Simulation summary

We ran HSE06+D3 on C20F18 [C2] and found that its density is 2.188 g/cm³, its mean distance to the nearest neighbour is 1.341 Å, its lattice constant a is 14.04 Å, its lattice constant b is 5.103 Å, its lattice constant c is 13.68 Å and its β of the conventional cell is 115.7 °.